DFT results

## α-Al2O3(0001) (initially bare) after replacement of 2.9 O/nm² with 2 Cl per O, 1.37 nm² surface cell
r²SCAN+rVV10 results
mean QTAIM (Bader) atomic charge in the starting surface, surface Al subsequently bonded to 1 added Cl: 2.56 e
q_Al from Bader analysis, averaged over surface Al with 1 bonded added Cl, after modification: 2.56 e
average backbond length to O before the modification for surface Al bound to 1 of the added Cl (intact backbonds only): 1.741 Å
final mean length of surviving Al–O back bonds at surface Al coordinated by 1 added Cl: 1.810 Å

## α-cristobalite SiO2(101) with 4.9 single silanols per nm², in which 0.6 OH per nm² have been replaced by F, 1.63 nm² surface cell
r²SCAN+rVV10 results
mean QTAIM (Bader) atomic charge in the starting surface, surface Si subsequently bonded to 1 added F: 3.35 e
q_Si from Bader analysis, averaged over surface Si with 1 bonded added F, after modification: 3.37 e
average backbond length to O before the modification for surface Si bound to 1 of the added F (intact backbonds only): 1.617 Å
final mean length of surviving Si–O back bonds at surface Si coordinated by 1 added F: 1.607 Å

## originally adsorbate-free amorphous HfO2 following an uptake of 15.1 HF per nm², 1.20 nm² surface cell
r²SCAN+rVV10 results
remark: a rebuilt layer, which a real surface needn't reach; one patch of a glass that a learned potential made
mean q_Bader(Hf) before modification, lifted surface Hf bonded to 6 added F atoms: 2.66 e
⟨q_Bader⟩ after modification, lifted surface Hf bonded to 6 added F: 2.89 e

## AlN(10-10), with one NH2 on each top Al and one H on each top N, after adsorbing 6.5 HCl per nm², 0.93 nm² surface cell
r²SCAN+rVV10 results
mean QTAIM (Bader) atomic charge in the starting surface, surface N subsequently bonded to 1 added H: -1.55 e
q_N from Bader analysis, averaged over surface N with 1 bonded added H, after modification: -1.47 e

## N/Al(110) with 2.2 N atoms nm⁻² adsorbed on the originally clean surface, 0.90 nm² surface cell
r²SCAN+rVV10 results
remark: a rebuilt layer, which a real surface needn't reach
mean QTAIM (Bader) atomic charge in the starting surface, surface Al subsequently bonded to 1 added N: 0.03 e
q_Al from Bader analysis, averaged over surface Al with 1 bonded added N, after modification: 0.66 e
initial mean bond distance to back-bonded Al neighbours, intact bonds, for surface Al that takes up 1 added N: 2.816 Å
avg. Al-Al back bond length, modified surface, intact bonds, surface Al with 1 added N: 2.860 Å

## GaN (0001) face bearing H2O on one in four first-layer Ga atoms and OH on all the others, once it has adsorbed 5.7 HCl/nm², 1.05 nm² surface cell
r²SCAN+rVV10 results
remark: a rebuilt layer, which a real surface needn't reach; the polar slab has an unscreened field; the starting surface has a lower form
mean q_Bader(O) before modification, lifted surface O bonded to 1 added H atoms: -1.26 e
⟨q_Bader⟩ after modification, lifted surface O bonded to 1 added H: -1.24 e